Simulation summary

r²SCAN predicts that W2AlSi3(0 0 1) surface in P4mm, no. 99 has a surface energy γ of 2.24 J/m2.
r²SCAN+rVV10 predicts that AcNbO4(1 0 0) surface in P2_1/c, no. 14 has a surface energy γ of 0.77 J/m2.
r²SCAN+rVV10 predicts that HfGe2F8(0 0 1) surface in C2/m, no. 12 has a surface energy γ of 0.12 J/m2.
r²SCAN predicts that the (3-1-21) facet of Be3(PO4)2 (beryllium phosphate) in R3, no. 146 has a surface energy γ of 1.02 J/m2.
r²SCAN gives CdIn3GeN5(0 0 1) surface in P2_1, no. 4 a surface energy γ of 1.49 J/m2.
r²SCAN predicts that Ca3La2Ge5(5 1 1) surface in Cmcm, no. 63 has a surface energy γ of 0.70 J/m2.
r²SCAN predicts that ZrNbGe(0 0 1) surface in P4/nmm, no. 129 has a surface energy γ of 2.12 J/m2.
r²SCAN predicts that YAl3C3(0 1 1) surface in Pbca, no. 61 (remark: perhaps lowered by a distortion) has a surface energy γ of 2.09 J/m2.
r²SCAN+rVV10 gives K2PbSnIBrCl4(0 1 0) surface in P-1, no. 2 a surface energy γ of 0.23 J/m2.
r²SCAN predicts that TmCoGa5(1 0 2) surface in P4/mmm, no. 123 (spin polarisation off) has a surface energy γ of 1.29 J/m2.
r²SCAN gives Ta2Co3Si(10-12) surface in P6_3/mmc, no. 194 a surface energy γ of 2.91 J/m2.
r²SCAN predicts that Zr7Mo5C12(11-20) surface in P-62m, no. 189 has a surface energy γ of 2.53 J/m2.
r²SCAN predicts that Ba4Mg2Cd2SbAs3F4(1 1 2) surface in Cmm2, no. 35 has a surface energy γ of 0.62 J/m2.
GGA-PBEsol gives UCo2B2(1 0 2) surface in I4/mmm, no. 139 (spin polarisation off) a surface energy γ of 2.63 J/m2.
r²SCAN predicts that CaNdRu2Al2B(0 0 1) surface in I4mm, no. 107 has a surface energy γ of 0.57 J/m2.
r²SCAN gives ZrVZn4(20-21) surface in P6_3mc, no. 186 a surface energy γ of 1.72 J/m2.